DFT (LDA) gives TaW4 (I4/m) (remark: doubtful: it includes the strain energy of another functional's geometry) a formation energy of -0.1 eV/atom. DFT (r2SCAN) predicts that NiYS3 (Pnma, orthorhombic) (remark: doubtful: it includes the strain energy of another functional's geometry) has a formation energy of -1.3 eV/atom. vdW-DF-C09 gives cadmium monosulfide (Cmcm, orthorhombic) a formation energy of -0.6 eV/atom. As measured, CdS (greenockite, P63mc) has a formation enthalpy of -161.9 kJ/mol (298.15 K). DFT (r2SCAN) predicts that Be2Zn5S7 (R3m) has a formation energy of -1.0 eV/atom. hybrid DFT (HSE06) gives Zn6BeTe7 (R3, rhombohedral) a formation energy of -0.6 eV/atom. hybrid DFT (HSE06) gives Cd4AtI7 (Cm) (remark: doubtful: it includes the strain energy of another functional's geometry) a formation energy of -0.8 eV/atom. DFT-PBEsol predicts that PbK2Br6 (I4/m, tetragonal) has a formation energy of -1.2 eV/atom. SevenNet-l3i5 (machine-learned potential) gives Cs2CaSnO4 (P2/m) a formation energy of -1.8 eV/atom. DFT (r2SCAN) predicts that Zn3Rh2Y (P6/mmm, hexagonal) has a formation energy of -0.6 eV/atom. PET-OMat-S (machine-learned potential) gives Li2IrIn (I4/mmm, tetragonal) a formation energy of -0.2 eV/atom. DFT (LDA) gives Al2NiTi (P4/mmm, tetragonal) a formation energy of -0.6 eV/atom. hybrid DFT (HSE06) gives Pd6TiZr2Hf3 (Cmm2, orthorhombic) a formation energy of -0.7 eV/atom.